When Ti2CoCu (P4/mmm) ((100) in-plane biaxial strain of +0.5%) is calculated with EAM (force field), the volume is 14.5 Å³/atom.

When ZrSnSe4 (P-3m1) (+2% biaxial strain in the (0001) plane) is calculated with LAK, the calculated smallest direct gap is 1.432 eV.

We ran GFN1-xTB (tight binding) on SnZr2WS8 (P3m1) (remark: doubtful: it relaxed to a cell whose proportions differ from the given one's by over 8%) and found that its volume is 19.2 Å³/atom.

We ran SCAN on HfNbV2S8 (P2/m) (remark: doubtful: the cells may differ in a second way, such as a distortion that only some of them made, so their differences needn't come from the stated change) and found that its density of states within about 0.4 eV of the Fermi level is 0.591 states/eV per atom.

When Ti4Pt3NiSi8 (Pm) (uniaxial strain ∥ [001]: +2%) is calculated with PBEsol, the density of states within about 0.4 eV of the Fermi level is 0.595 states/eV per atom.

When CaSrPt2O6 (P-6m2) is calculated with r2SCAN, the formation energy is -1.58 eV/atom.

We ran GW (G0W0@PBE) on CsInO2 (P63/mmc) (at 16 GPa) and found that its calculated smallest direct gap is 4.130 eV.

We ran SCAN on LaBi2FeO6 (R3) (remark: doubtful: it includes the strain energy of another functional's geometry) and found that its formation energy is -1.87 eV/atom.